Simulation summary

CoFeB (space group #69) by r²SCAN+rVV10 => N(E) within ~0.2 eV of EF 0.538 states/eV per atom, spin polarisation in the vicinity of the Fermi level -53.22 %, largest local magnetic moment (spin contribution) 2.342 Bohr magnetons
CdHgSSe (space group P3m1), Sb substituting for Se, 1 in 9 by DFT-LDA (remark: doubtful: the moment doesn't fit the electron count, so bands are partly filled on this k-mesh) => computed E_LUMO − E_HOMO 0.000 eV